Calculated properties

clean Co(0001) single-crystal surface, ordered monolayer of the thiol C12H26S (R-SH → RS* + ½ H2, R = dodecyl), molecules packed at 4.76 per nm², 1 to a cell by rev-vdW-DF2 => number of gauche defects in the chains 0 per cell, number of adsorbate–surface bonds averaged over the molecules 3 per molecule, mean bond length between adsorbate S and surface Co 2.25 Å
amorphous gallium-zinc oxide (1:5 Ga:Zn), Zn atom (bonded to 5 O; to 4 O without the defect; 2.48 Å from the defect) at interstitial H (charge +1; as a hydroxyl; nearest metals Zn at 2.5 Å, Zn at 2.6 Å, Zn at 2.6 Å, Zn at 2.7 Å and Zn at 2.7 Å) by HSE06 on r2SCAN geometries (remark: such values missed their lab check; a learned potential made the glass; includes a lasting rearrangement of the glass; the sign means little, as η is near 1) => zinc-67 quadrupolar coupling C_Q -6.9 MHz
InGaZnO<sub>4</sub> (amorphous, surface OH: 6.9 nm⁻²), band of the O-H stretch of hydrogen-bonded OH bonded to Ga and In (one mode per cell) at the reacting site after the step O-SiH2(NEt2)* + H2O → O-SiH2(OH)* + HNEt2 (earlier: SiH2(NEt2)2 binds at O-H and loses NEt2 as HNEt2), computational cell 1.2 nm² in area by r2SCAN+rVV10 (remark: one small patch, and a learned potential made the glass; the product may have lower forms) => mean length of the bonds involved in the stretch 0.990 Å, interatomic force constant along the bond axis, from the Cartesian Hessian 36.9 eV/Å², length of the H···O hydrogen bond 1.73 Å
vdW heterojunction of 1L CdCl<sub>2</sub> on 1L ZrSe<sub>2</sub> with antiparallel AbC-BaC stacking order, stacking listed bottom to top, anions in uppercase, layers strained to a common in-plane lattice constant by LDA (remark: not checked against measurements) => relative stacking energy (AbC AcB set to zero) 13.76 meV per unit cell, van der Waals gap (distance between facing atomic planes) 2.978 Å, out-of-plane potential difference (top minus bottom, in vacuum) 42.3 mV, rigid-layer shear mode frequency 12.6 cm⁻¹, rigid-layer breathing mode frequency 31.7 cm⁻¹
α-quartz SiO<sub>2</sub>, complex of zirconium incorporated on the silicon sublattice and arsenic incorporated on the silicon sublattice (Zr<sub>Si</sub>–As<sub>Si</sub>), charge 0, spin 1/2, about C1 symmetry, nucleus: O with 1 Si at 1.63 Å and 1 As at 1.79 Å, 1.79 Å from the atom with the most spin by HSE06 (remark: this charge is never the stable one) => ¹⁷O principal hyperfine coupling constant (smallest in magnitude) -103 MHz, principal component of A(¹⁷O) with the second-largest magnitude -103 MHz, ¹⁷O A-tensor eigenvalue of largest magnitude -197 MHz, A<sub>iso</sub>^core(¹⁷O) 24.2 MHz
amorphous Ga-Zn oxide (Ga:Zn = 1:1), O atom (neighbours Ga at 1.84 Å (which has 4 O), Ga at 1.89 Å (4 O), Zn at 2.03 Å (4 O)), defect-free, quenched sample 8, 1 eV broadening, energy scale calibrated to ZnO's measured peak by r2SCAN with a full core hole (remark: not checked against measurements; a learned potential made the glass) => O K-edge σ<sub>abs</sub> at peak 1 of 3 1.32 Mb, O K-edge XANES peak height (absolute cross section, 2nd of 3 peaks) 1.01 Mb, O K-edge absorption cross section at the 3rd of 3 peaks 0.42 Mb
P at the Σ13 symmetric tilt grain boundary of fcc Cu with boundary plane (431) and tilt axis [-111], on the most open Cu site of the GB, 1 solute/0.98 nm² by r2SCAN (remark: this method missed its lab check) => ΔE<sub>seg</sub> (bulk Cu substitutional reference, negative = exothermic segregation) -0.18 eV
diffusion of Si in bulk bcc W by r2SCAN (remark: this method missed its lab check) => activation energy for migration of the Si–vacancy pair on W sites 2.02 eV
slab model of the orthorhombic Pca21 Hf<sub>0.5</sub>Zr<sub>0.5</sub>O<sub>2</sub> (111) surface (free-standing, 10 cation layers), adsorbed OH⁻/H⁺ pairs at 1 per 45 Å² (anion on the positive face, cation on the negative), alternately stacked Hf and Zr planes, polar direction parallel to c by r2SCAN+rVV10 (remark: not checked against measurements) => polar displacement at the film centre normalised to bulk, projected on the bulk polarisation direction 104 %, absolute in-plane polar displacement of the cations with respect to the anions at mid-film 0.242 Å, cation off-centring towards the positive face, measured relative to the anions at the film centre 0.177 Å
amorphous-phase ZrF<sub>4</sub>, reaction Zr* + 4 F* + 2 HNMe2(g) → Zr vacancy + ZrF2(NMe2)2(g) + 2 HF(g) at a top Zr atom (originally bonded to 6 F), periodic surface cell, 1.39 nm² in area by rev-vdW-DF2//r2SCAN+rVV10 (remark: r2SCAN+rVV10 missed its lab check on which materials etch; one site of one small amorphous model) => overall reaction energy per removed atom 4.61 eV
C diffusion along the coincidence interface of Ru(0001) with N-terminated WC-type TaN(0001), commensurate 16:13 interface supercell, rotated 13.9°, TaN strained 2.2%/2.2% by PBEsol (remark: the same calculation in r2SCAN missed its lab check; an idealized interface) => energy of substitutional C relative to the lowest-energy C configuration there 0.69 eV, energy of interstitial C above the most favourable C configuration there 0.00 eV
alpha-Al<sub>2</sub>O<sub>3</sub>, complex of hafnium incorporated on the aluminum sublattice and germanium incorporated on the aluminum sublattice (Hf<sub>Al</sub>–Ge<sub>Al</sub>), ground-state structure at each charge state q by HSE06 (remark: not checked against measurements) => lowest eigenvalue of the elastic dipole tensor in charge state -2, with the Fermi level at the VBM (positive for lattice expansion) 17.8 eV, intermediate principal value of the force dipole tensor (elastic dipole, positive for dilation of the crystal) in the -2 charge state, E<sub>F</sub> at the valence band top 61.6 eV, largest principal value of the elastic dipole tensor in charge state -2 with the Fermi level at the VBM (positive for lattice expansion) 61.6 eV
clean IrO<sub>2</sub>(110) surface, etch step *OH + *OH → *O + H2O(g) (H2O forming from OH and a neighbouring OH; once the site has reacted with 2 HBr), periodic surface cell, 1.20 nm² in area by r2SCAN+rVV10 => q<sub>TS</sub>(H) of the reacting atom (Bader) 0.62 e
amorphous Si3N4 with 4.3 F and 4.3 NH per nm², O atom (in C2H3O2; bonded to C; accepting an H bond from N) of reacted acetic acid (split into C2H3O2 (on Si) and H (on N)), coverage 0.86 per nm² by r2SCAN+rVV10 (remark: one small patch, and a learned potential made the glass; the surface is metastable, as it has a lower form; other products may be lower) => O–C bond length 1.23 Å, accepted H-bond length (H···acceptor, N donor) 1.68 Å, Δz above the uppermost heavy atom of the adsorbate-free surface 0.9 Å
reaction [Ag(C<sub>2</sub>H<sub>7</sub>NO)(H<sub>2</sub>O)]⁺ + C<sub>2</sub>H<sub>7</sub>NO ⇌ [Ag(C<sub>2</sub>H<sub>7</sub>NO)<sub>2</sub>]⁺ + H<sub>2</sub>O in aqueous solution, ligand, in any protonation state: ethanolamine by r2SCAN-D4/SMD//B3LYP-D4 with 12 explicit outer waters (remark: the same calculation in ωB97M-V/SMD missed its lab check; the method's mean absolute error on like measurements is 2.9 log units) => log stability constant (log₁₀ K) at 25 °C 3.0
Ni3Si (Pm-3m), Ni migration by the vacancy mechanism, self-diffusion by r2SCAN => ground-state relaxation volume -3.3 Å^3, relaxation volume at the saddle point -1.1 Å^3
4H-SiC, complex of chlorine incorporated on the carbon sublattice and arsenic incorporated on the silicon sublattice (Cl<sub>C</sub>–As<sub>Si</sub>), hh configuration (C at an h site, Si at an h site), magnetic moment 1 μB in charge state +1 and 0 μB in charge state 0 by HISS (remark: depends on the cell's size; such values missed their lab check) => vertical emission energy for recombination of a conduction band electron with the defect in charge state +1 0.31 eV, vertical optical transition energy for electron ionization at q = 0 1.32 eV, vertical optical emission energy, defect to valence band, charge 0 before capture 2.36 eV, Franck-Condon photoionization energy for hole release from charge +1 3.38 eV
sphalerite-type Al<sub>0.75</sub>Sc<sub>0.25</sub>N with As on 8.33% of the anion positions, stress-free, Al<sub>36</sub>Sc<sub>12</sub>N<sub>44</sub>As<sub>4</sub> SQS supercell, one configuration by r2SCAN+rVV10 (remark: not checked against measurements) => ΔE relative to wurtzite 112.0 meV per formula unit
amorphous In-Zn oxide (In:Zn = 2:1), O atom (neighbours Zn at 1.92 Å (which has 4 O), Zn at 1.93 Å (4 O), Zn at 1.95 Å (4 O), Zn at 1.99 Å (4 O)), defect-free, quenched sample 3 by HSE06 ΔSCF on r2SCAN geometries (remark: not checked against measurements; a learned potential made the glass) => oxygen 1s core-level binding energy minus its mean value in the film without defects 0.62 eV
amorphous In-Ga-Zn oxide (In:Ga:Zn = 1:1:2), O atom (bonded to 1 In, 1 Ga and 2 Zn; to 1 Ga and 2 Zn without the defect; 3.65 Å from the defect) at an O vacancy (charge +2; the missing O was bonded to 2 In and 2 Zn; nearest metals Zn at 1.8 Å, In at 2.3 Å, In at 2.3 Å, Zn at 2.8 Å and Ga at 3.3 Å) by HSE06 on r2SCAN geometries (remark: such values missed their lab check; a learned potential made the glass) => nuclear quadrupole coupling constant C_Q of ¹⁷O -1.60 MHz
Sn(C<sub>6</sub>H<sub>5</sub>O<sub>7</sub>)(OH)<sub>3</sub>²⁻ (aq), octahedral, singlet, ligand bound by 1 alcohol O and 2 carboxyl O, protonated at carboxyl O; ligand, in any protonation state: citrate by B3LYP-D4/C-PCM with 12 explicit outer waters => average Sn–O_alc distance 2.087 Å, mean tin–carboxyl oxygen bond length 2.151 Å, Sn–O(H) bond length (avg.) 2.046 Å, number of H-bonds donated by the solute to the outer waters 3, n<sub>HB</sub> accepted from outer-shell waters 12
bare Pt(111), Co atom (in C5H5Co; bonded to 5 C, and to 3 Pt of the surface) of the adsorbed product of the step Co(C5H5)(CO)* → Co(C5H5)* + CO* (earlier: CoCp(CO)2 dissociates at its bond to CO), coverage 0.94 per nm² by r2SCAN ΔSCF on r2SCAN+rVV10 geometries (remark: its lab check passed, but had no case like this; the program warned about the relaxation's electronic state; its calibration, in a metal, may not carry over; the product may have lower forms; less sure for a transition metal in a compound) => Co 2p3/2 BE (vs. E<sub>F</sub>, one-point calibration to experiment) 778.43 eV
zinc-blende SiGe (F-43m), Au on Si's site, an ordered alloy, net spin 1 μB at charge 0 and 0 μB at charge -1 by DD-r2SCAN (remark: the spin is unsure; from an extrapolated curve; such barriers missed their lab check, and real ones can be far lower) => classical thermal barrier for hole capture from the 1D configuration-coordinate model, starting charge state -1 0.62 eV
monoclinic HfO2 (P21/c), Zr on Hf's site next to interstitial N, charge 0, spin 1/2, about C1 symmetry, nucleus: Zr with 7 O at 2.05 to 2.32 Å and 1 N at 2.73 Å, part of the defect, 2.73 Å from the atom with the most spin by HSE06 (remark: this charge is never the stable one; the isotropic part lacks core polarization) => ⁹¹Zr dipolar hyperfine term T (A∥ = a<sub>iso</sub> + 2T) -0.69 MHz